compound  system  theory  remark  peak cross-section of the O K-edge absorption (1st of 3 peaks) [Mb]  peak cross-section of the O K-edge absorption (2nd of 3 peaks) [Mb]  peak cross-section of the O K-edge absorption (3rd of 3 peaks) [Mb]
amorphous form of InGaZnO4  O atom (neighbours Zn at 1.94 Å (which has 5 O), Ga at 1.95 Å (5 O), Ga at 2.02 Å (5 O), Zn at 2.08 Å (5 O)), defect-free quenched configuration #6, spectral broadening 1 eV, measured ZnO peak used as the energy calibration standard  r²SCAN with a full core hole  not checked against measurements; a learned potential made the glass  1.27  0.86  0.88